According to r2SCAN-L, a neutral Pd interstitial in InPd2SrSi [P4/nmm] (supercell size: 30 atoms) has an average DOS within approximately ±0.4 eV of the Fermi level of 0.500 states/eV per atom.